Calculated properties

Within r2SCAN molecular dynamics, the recoil ejection of O from the surface of α-cristobalite SiO2(101) with 4.9 single silanols per nm² (O atom 1.50 Å below the topmost atom, with 2 O-Si bonds to the surface, 12.07 eV recoil along the outward surface normal, 1.63 nm² cell, 0 K, single trajectory) is found to have an out-of-plane kinetic energy of the oxygen atom at 74.07 fs of 0.40 eV and an out-of-plane kinetic energy of the oxygen atom at 98.07 fs of 0.35 eV.